Computed values

wurtzite AlN in P63mc, B on Al's site next to interstitial N, charge 0, spin 1/2, about Cs symmetry, nucleus: Al with 5 N at 1.86 to 2.28 Å, 2.28 Å from the atom with the most spin, mean of 2 alike
functional: HSE
remark: the isotropic part lacks core polarization
²⁷Al principal hyperfine constant Aii (smallest in magnitude): 17.8 MHz
principal ²⁷Al hyperfine coupling of second-largest magnitude: 17.9 MHz
largest-magnitude principal value of the ²⁷Al hyperfine tensor: 26.5 MHz

alpha-Al2O3, lanthanum at the aluminum position paired with zirconium at the aluminum position (La_Al–Zr_Al), charge 0, spin 1/2, about C3 symmetry, nucleus: Al with 6 O at 1.83 to 2.00 Å, 2.89 Å from the atom with the most spin, mean of 3 alike
functional: HSE
remark: the isotropic part lacks core polarization
²⁷Al principal hyperfine constant Aii (smallest in magnitude): 3.81 MHz
principal ²⁷Al hyperfine coupling of second-largest magnitude: 3.95 MHz
largest-magnitude principal value of the ²⁷Al hyperfine tensor: 5.34 MHz